DFT results

[ωB97M-V/SMD//B3LYP-D4 with no outer waters] dication [Ir(C₆H₅N₃)(OH)(H₂O)₄]²⁺ in water, octahedral, singlet, ligand bound by 1 ring N, protonated at ring N; ligand, in any protonation state: benzotriazole: Wiberg bond order from Ir to the ligand's ring N = 0.52, Wiberg bond order from Ir to hydroxide = 0.58, lowest Wiberg bond order from Ir to water = 0.28, highest Wiberg bond order from Ir to water = 0.38